According to rev-vdW-DF2, LaY2Sn (space group P4/mmm) has a formation energy per atom of -0.3 eV/atom.
At the optB86b-vdW level, V2MoTe6 (space group C2/m, #12) (remark: doubtful: it includes the strain energy of another functional's geometry) shows a formation energy per atom of -0.3 eV/atom.
According to SCAN, Al2STe2 (space group Imm2, #44) has a formation energy per atom of -0.7 eV/atom.
According to DFT-PBEsol, NbV2In3 (space group C2/m, #12) has a formation energy per atom of 0.2 eV/atom.
According to DFT (r2SCAN), BaAlZn2 (space group Fm-3m, #225) has a formation energy per atom of 0.0 eV/atom.
At the PET-OMat-S (machine-learned potential) level, V6CuNi (space group Pm-3, #200) shows a formation energy per atom of -0.1 eV/atom.
At the MS1 level, Ba2IrH5 (space group I4mm, #107) shows a formation energy per atom of -0.6 eV/atom.
At the LAK level, KCaCoH6 (space group F-43m, #216) shows a formation energy per atom of -0.4 eV/atom.
At the PET-OMat-S (machine-learned potential) level, MgCdZn2S4 (space group I-4) shows a formation energy per atom of -0.9 eV/atom.
According to mBEEF, MoRh3Ga2 (space group P4/mmm, #123) has a formation energy per atom of -0.6 eV/atom.
According to hybrid DFT (HSE06), HfPdNiCu (space group Pmmm, #47) (remark: doubtful: it includes the strain energy of another functional's geometry) has a formation energy per atom of -0.4 eV/atom.
At the DFT (LDA) level, YCu3Al2 (space group Cmmm, #65) (remark: doubtful: it includes the strain energy of another functional's geometry) shows a formation energy per atom of -0.4 eV/atom.